Q: What does LAK with a full core hole on r2SCAN geometries give for an O atom (neighbours Ga at 1.85 Å (which has 4 O), Ga at 1.89 Å (4 O), Zn at 1.93 Å (4 O); 3.27 Å from the defect) at an O vacancy (charge +2; the missing O was bonded to 2 In and 1 Zn; nearest metals In at 2.2 Å, Ga at 2.4 Å, Zn at 2.7 Å, Ga at 3.0 Å and In at 3.0 Å) in amorphous-phase InGaZnO4 (convolved with a 1 eV broadening function, energies calibrated on the observed peak of ZnO) (remark: not checked against measurements; a learned potential made the glass)?
A: The σ_peak of the O K-edge absorption (single peak) is 1.20 Mb.